## GaIr3La4 in Pmm2, substitutional platinum on the iridium site (PtIr) (site 2 of 3), 1 in 12
MACE-MPA-0 (machine-learned potential) results
substitution energy: -0.95 eV

## TaRuCoGa in F-43m, (110) surface, 4.3 Å film
HISS results
remark: doubtful: it includes the strain energy of another functional's geometry
surface energy: 2.54 J/m²

## Au3Pd4Ta2 in C2/m
PBEsol results
bulk modulus: 223 GPa

## Rh6B2Sn3Bi2 in P-62m, neutral boron vacancy (VB) (site 2 of 2), 26-atom cell
r²SCAN+SOC results
density of states within about 0.4 eV of the Fermi level: 0.400 states/eV per atom